yuanjiangite (AuSn), yttrium-for-gold substitution (YAu), 1 in 16
functional: HSE06
density of states within about 0.4 eV of the Fermi level: 0.334 states/eV per atom

Ca2Ni12P7 (space group P-6), Te substituting for P (9-fold site), 1 in 14
functional: r2SCAN+SOC
remark: doubtful: the average over energy may be far from the value at the Fermi level itself, and can even change the other way
density of states within about 0.4 eV of the Fermi level: 0.527 states/eV per atom